Computed values

Formula, Symmetry, Functional, Result
UO2(OH)2·2H2O, P21/c, r2SCAN+rVV10, cell volume per atom 11.0 Å³ per atom
B3O4Cl, I41, PBE, magnetic moment 0.00 μB/atom
Cs2BaGe4, P3m1, r2SCAN, cell volume per atom 50.7 Å³ per atom
Cs4I3Cl, P4/mmm, HSE06, calculated direct band gap 4.95 eV
Na2Mn5Cl12, Pm, r2SCAN+U+rVV10, cell volume per atom 24.7 Å³ per atom
NaPd4P2, P4/nmm, HSE06, calculated energy band gap 0.00 eV
AgAl2Cl7, P2/c, HSE06, calculated energy band gap 5.38 eV
SiH2Br2, Aea2, r2SCAN+D4, E_latt 35.6 kJ/mol
TlPaSe3, Pm-3m, HSE06, calculated direct band gap 1.65 eV
Tc2GaC, P63/mmc, r2SCAN, calculated density 9.19 g/cc; energy relative to the most stable decomposition products 231 meV atom⁻¹; E_coh per atom 5.70 eV/atom; total DOS at the Fermi energy 0.58 per eV per atom
Sc3Ni2ZnAl3, P-62m, r2SCAN, enthalpy of formation -0.55 eV/atom
Cs4PtCN2, C2/m, HSE06, calculated energy band gap 2.54 eV
CoTcCl6, C2/c, r2SCAN+U, magnetic moment 0.00 μB/atom
SrHgF3, I4/mmm, r2SCAN, calculated direct band gap 3.11 eV
KBa2InO4, I-42m, r2SCANh, enthalpy of formation -2.09 eV/atom
CaGeOsO5, C2/c, r2SCAN, maximum local magnetic moment 0.66 Bohr magnetons; magnetization 0.00 T; energy of the lowest non-ferromagnetic order relative to the ferromagnetic state -119 meV per magnetic atom